DFT results

* amorphous GaZnO_x (Ga/Zn = 2/1), Ga atom (neighbours O at 1.84, 1.89 and 1.89 Å; H at 1.56 Å; nearest metal Zn at 3.15 Å; 1.56 Å from the defect) at an O vacancy holding two H (charge 0; as two H on metals; the missing O was bonded to 2 Ga and 1 Zn; nearest metals Ga at 2.0 Å, Zn at 2.0 Å, Ga at 2.3 Å, Ga at 3.2 Å and Ga at 3.2 Å): LAK on r2SCAN geometries (remark: such values missed their lab check; a learned potential made the glass) ⁷¹Ga C_Q -19.3 MHz, quadrupole asymmetry parameter η 0.56